First-principles data

Task: estimate the r2SCAN result for the BaSrCu₂O₄ (102) surface (No. 123).
Answer: surface energy per unit area 0.91 J/m^2

Task: estimate the r2SCAN result for the half-Heusler ZrPdPb (331) surface (remark: may be polar).
Answer: surface energy per unit area 1.67 J/m^2

Task: estimate the r2SCAN result for the chalcopyrite ZnGeSb₂ (213) surface (No. 122) (remark: may be polar).
Answer: surface energy per unit area 0.65 J/m^2

Q: What does r2SCAN+rVV10 give for the Sb₂Se₂S (301) surface (No. 62)?
A: The surface energy per unit area is 0.25 J/m^2.

Task: estimate the r2SCAN result for the Ba₂YFe₃O₈ (101) surface (No. 123).
Answer: surface energy per unit area 1.09 J/m^2

Task: estimate the r2SCAN result for the Rh₄SiAs₃ (001) surface (No. 6).
Answer: surface energy per unit area 1.06 J/m^2

Q: What does r2SCAN+rVV10 give for the wurtzite cadmium sulphide (213̄0) surface (No. 186)?
A: The surface energy per unit area is 0.55 J/m^2.

Task: estimate the r2SCAN+rVV10 result for the triclinic Na₄P₄O₁₂·4H₂O (011̄) surface.
Answer: surface energy per unit area 0.30 J/m^2

Q: What does r2SCAN give for the Na₅Ca₂Al(PO₄)₄ (111) surface (No. 9) (remark: perhaps lowered by a distortion)?
A: The surface energy per unit area is 0.87 J/m^2.

Task: estimate the r2SCAN+rVV10 result for the BaSrSiS₄ (010) surface (No. 11).
Answer: surface energy per unit area 0.51 J/m^2

Q: What does r2SCAN give for the cadmium chromium sulfide thiospinel (110) surface (remark: may be polar)?
A: The surface energy per unit area is 0.96 J/m^2.

Q: What does r2SCAN give for the potassium periodate (101) surface (No. 88)?
A: The surface energy per unit area is 0.23 J/m^2.

Q: What does r2SCAN give for the Al₂TeS₂ (101) surface (No. 109) (remark: may be polar)?
A: The surface energy per unit area is 0.74 J/m^2.

Q: What does r2SCAN give for the SrCoN (102) surface (No. 131)?
A: The surface energy per unit area is 1.19 J/m^2.

Task: estimate the r2SCAN result for the B20 manganese monogermanide (210) surface.
Answer: surface energy per unit area 1.00 J/m^2

Task: estimate the r2SCAN+rVV10 result for the cesium magnesium iodide (213̄1) surface (No. 194).
Answer: surface energy per unit area 0.22 J/m^2

Task: estimate the r2SCAN result for the Ba₃Gd₂O₇ (107) surface (No. 139).
Answer: surface energy per unit area 0.58 J/m^2

Q: What does r2SCAN give for the Zr₅CuBi₃ (101̄0) surface (No. 193)?
A: The surface energy per unit area is 1.03 J/m^2.

Task: estimate the r2SCAN+rVV10 result for the La₂SnTe (221̄) surface (No. 15).
Answer: surface energy per unit area 0.89 J/m^2

Task: estimate the r2SCAN result for the strontium orthoborate (011̄2) surface (No. 167).
Answer: surface energy per unit area 0.79 J/m^2

Task: estimate the r2SCAN result for the (112) surface of YPd15Sn4 (P4/mmm).
Answer: surface energy per unit area 1.47 J/m^2

Q: What does r2SCAN give for the (001) surface of TaMoN (P4/nmm)?
A: The surface energy per unit area is 1.43 J/m^2.

Q: What does r2SCAN give for the Fe₃Al₂Ge (0001) surface (No. 164)?
A: The surface energy per unit area is 1.57 J/m^2.

Task: estimate the r2SCAN result for the Au₂ZnGa₂ (011̄2) surface (No. 164).
Answer: surface energy per unit area 0.69 J/m^2

Task: estimate the r2SCAN+rVV10 result for the LiMgSbO₄ (101) surface (No. 91) (remark: perhaps lowered by a distortion).
Answer: surface energy per unit area 1.60 J/m^2

Q: What does r2SCAN give for the (001) surface of Ti3Mn2Ag (P4/mmm) (no spin)?
A: The surface energy per unit area is 1.25 J/m^2.

Task: estimate the r2SCAN+rVV10 result for the chalcopyrite cadmium germanium arsenide (110) surface.
Answer: surface energy per unit area 0.70 J/m^2

Q: What does r2SCAN give for the magnesium nitride chloride (0001) surface (No. 166)?
A: The surface energy per unit area is 0.43 J/m^2.

Task: estimate the r2SCAN result for the CaTi₂SnO₆ (100) surface (No. 26).
Answer: surface energy per unit area 0.52 J/m^2

Q: What does r2SCAN give for the barium pernitride (203̄) surface (No. 15)?
A: The surface energy per unit area is 0.59 J/m^2.

Q: What does r2SCAN+rVV10 give for the Bi₈S₃ (011̄8) surface (No. 166)?
A: The surface energy per unit area is 0.51 J/m^2.

Q: What does r2SCAN give for the (100) surface of MnGa2 (P4/mmm)?
A: The surface energy per unit area is 1.17 J/m^2.